Calculated properties

hexagonal Al3Hf4 in P6/mmm
functional: a learned potential, quasi-harmonic to first order, on a structure that the potential relaxed and DFT didn't
coefficient of linear thermal expansion parallel to c at 300 K (machine learning force field): 10.2 ×10⁻⁶ K⁻¹